Calculations on Pd₈TaTi₂ (C2/m, no. 12) with DFT-r2SCAN yield a states at Fermi level with spin-orbit coupling of 0.47 per eV per atom.
With DFT-r2SCAN, we obtain for AuRhZr₆ (Pm3̄, no. 200) a states at Fermi level with spin-orbit coupling of 1.26 per eV per atom.
Calculations on AuCu₆Pd₅ (Immm, no. 71) with DFT-r2SCAN yield a states at Fermi level with spin-orbit coupling of 0.26 per eV per atom.
Calculations on Ce2PuTaN5 (Cmc21) with DFT-r2SCAN yield a states at Fermi level with spin-orbit coupling of 0.35 per eV per atom.
Calculations on GaIn₆Sn₂ (C2/m, no. 12) with DFT-r2SCAN yield a states at Fermi level with spin-orbit coupling of 0.39 per eV per atom.
Calculations on AlFeHf (Imma, no. 74) with DFT-r2SCAN yield a states at Fermi level with spin-orbit coupling of 0.54 per eV per atom and a cohesive energy with spin-orbit coupling of 5.13 eV/atom.
Calculations on As₄BiLa₅ (I4/mmm, no. 139) with r²SCAN+rVV10 yield a states at Fermi level with spin-orbit coupling of 0.09 per eV per atom.
Calculations on Hg₃OsSc₄ (P4/mmm, no. 123) with DFT-r2SCAN yield a states at Fermi level with spin-orbit coupling of 0.67 per eV per atom.
Calculations on Pt₈Rh₂Sn (C2/m, no. 12) with DFT-r2SCAN yield a states at Fermi level with spin-orbit coupling of 1.12 per eV per atom.
Calculations on AlB₄Ta (Immm, no. 71) with DFT-r2SCAN yield a states at Fermi level with spin-orbit coupling of 0.15 per eV per atom and a cohesive energy with spin-orbit coupling of 6.35 eV/atom.
With DFT-r2SCAN, we obtain for PbGaTeO6 (P-31c) a states at Fermi level with spin-orbit coupling of 0.24 per eV per atom.
With DFT-r2SCAN, we obtain for Y2RuIrIn (Imm2) a states at Fermi level with spin-orbit coupling of 0.49 per eV per atom.
With DFT-r2SCAN, we obtain for AuS₂SeY₄ (P2/m, no. 10) a states at Fermi level with spin-orbit coupling of 0.52 per eV per atom.
Calculations on FeNiPdPt (I4̄m2, no. 119) with DFT-r2SCAN yield a states at Fermi level with spin-orbit coupling of 0.90 per eV per atom.
With DFT-r2SCAN, we obtain for IrSn₂Y₃ (Pnma, no. 62) a states at Fermi level with spin-orbit coupling of 0.45 per eV per atom.
With r²SCAN+rVV10, we obtain for Au₂BaBi₂ (I4/mmm, no. 139) a states at Fermi level with spin-orbit coupling of 0.43 per eV per atom.
Calculations on Br₈Np₂Tl (P1̄, no. 2) with r²SCAN+rVV10 yield a states at Fermi level with spin-orbit coupling of 0.46 per eV per atom.
Calculations on MgMnS₄Sn (Imma, no. 74) with DFT-r2SCAN yield a states at Fermi level with spin-orbit coupling of 0.10 per eV per atom.
With DFT-r2SCAN, we obtain for HfPd₆Sc (P4/mmm, no. 123) a states at Fermi level with spin-orbit coupling of 0.25 per eV per atom.
Calculations on GaLa₃Sn₆ (Cmmm, no. 65) with DFT-r2SCAN yield a states at Fermi level with spin-orbit coupling of 0.57 per eV per atom.
With DFT-r2SCAN, we obtain for Ga₂Ir₃W (P4/mmm, no. 123) a states at Fermi level with spin-orbit coupling of 0.36 per eV per atom.
Calculations on PdSbTe (P3m1, no. 156) with DFT-r2SCAN yield a states at Fermi level with spin-orbit coupling of 0.44 per eV per atom.
With DFT-r2SCAN, we obtain for CaLaAgSn (F-43m) a states at Fermi level with spin-orbit coupling of 0.31 per eV per atom.
With DFT-r2SCAN, we obtain for Al₂GaHf₃NiRu₂ (Amm2, no. 38) a states at Fermi level with spin-orbit coupling of 0.54 per eV per atom.
Calculations on Pd2AuGa2 (P4/mbm) with DFT-r2SCAN yield a states at Fermi level with spin-orbit coupling of 0.30 per eV per atom.
Calculations on Hf₅Ir₆Mg (Immm, no. 71) with DFT-r2SCAN yield a states at Fermi level with spin-orbit coupling of 0.48 per eV per atom and a cohesive energy with spin-orbit coupling of 6.79 eV/atom.
Calculations on NiPt4Al (Cmmm) with DFT-r2SCAN yield a states at Fermi level with spin-orbit coupling of 0.58 per eV per atom and a cohesive energy with spin-orbit coupling of 5.30 eV/atom.
Calculations on Ag₂Au₂In (C2/c, no. 15) with DFT-r2SCAN yield a states at Fermi level with spin-orbit coupling of 0.29 per eV per atom.
Calculations on VNi3Ir (Cm) with DFT-r2SCAN yield a states at Fermi level with spin-orbit coupling of 1.08 per eV per atom and a cohesive energy with spin-orbit coupling of 5.16 eV/atom.
Calculations on C₆Mn₂₁W₂ (Fm3̄m, no. 225) with DFT-r2SCAN yield a states at Fermi level with spin-orbit coupling of 0.42 per eV per atom and a cohesive energy with spin-orbit coupling of 4.41 eV/atom.
With DFT-r2SCAN, we obtain for TaWC (P3m1) a states at Fermi level with spin-orbit coupling of 0.33 per eV per atom and a cohesive energy with spin-orbit coupling of 7.93 eV/atom.
Calculations on Zr2TaPd (P4/mmm) with DFT-r2SCAN yield a states at Fermi level with spin-orbit coupling of 0.81 per eV per atom.